First-principles data

When NaBiSe2 [R-3m, #166] is calculated with r2SCAN+rVV10, the density is 6.16 g/cm³, the energy above competing phases is -77 meV/atom and the cohesive energy is 3.12 eV/atom. When NaBiSe2 (NaCl type, disordered cations, Fm-3m) is measured, the density is 6.4 g/cm³ (powder, pycnometer).

We ran r2SCAN+rVV10 on K6Ba6In5AlP12 [P21212, #18] and found that its bulk modulus is 34 GPa.

When Hf6N2Po [C2221, #20] is calculated with r²SCAN, the bulk modulus is 144 GPa.

We ran r²SCAN on the (001) surface of La2O(O2)2 [C2/m] and found that its ionization potential is 6.3 eV.

When CoTeSe [P21/c] is calculated with r²SCAN, the largest atomic moment is 1.16 μB, the magnetisation is 0.20 T, the size of the spin polarisation at Fermi level is 100 % and the lead of parallel spins over the best other order is 74 meV per magnetic atom.

We ran r²SCAN on CaCu5Al7 [Imm2, #44] and found that its volume is 15 Å³ per atom.

We ran r²SCAN on the (112) surface plane of HfPt5Si [P4/mmm, #123] and found that its work function is 5.3 eV.

We ran r²SCAN on the (110) surface of SrLaAlGeO6 [P42/mmc] (remark: may be polar) and found that its surface energy is 1.6 J/m².

We ran r2SCAN+U on Ba8Pd8O23 [P-1, #2] and found that its largest atomic moment is 0.19 μB and its magnetisation is 0.00 T.

When Al2Si2O7 [P21/c, #14] (compare: mixture) is calculated with GGA-PBEsol, the band gap in PBEsol is 5.04 eV.

When AlGeP [P3m1, #156] is calculated with HSE06, the calculated least direct gap is 1.78 eV and the calculated band gap with spin-orbit coupling is 1.17 eV.

When Al2Te3 [P21/c] is calculated with r2SCAN+D4, the energy of formation is -0.5 eV per atom. Experiment gives Al2Te3 (phase not stated) a formation enthalpy of -318.8 kJ/mol (298 K).

When Cu2AlBTe4 [I-4, #82] is calculated with a fit to the RPA's screening (on r2SCAN's bands), the inverse range of the screening is 1.21 Å⁻¹.

When 3C-SiC [F-43m, #216] is calculated with the RPA on formation and cohesion (on r2SCAN's orbitals), the formation energy by the RPA is -0.35 eV per atom and the cohesive energy by the RPA is 6.14 eV per atom. When SiC (F-43m) is measured, the formation enthalpy is -62.7 kJ/mol (3C, 298 K) and the cohesive energy is 6.34 eV per atom (β (cubic)).

We ran HSE06+D3 on CaMg4S5 [R3m, #160] and found that its energy of formation is -1.8 eV per atom.

When ZnTiN2 [Pmc21, #26] is calculated with derived from HSE06, and from the study of doping limits (r2SCAN+rVV10, against HSE06's band edges), the span between the two doping limits is -0.05 eV.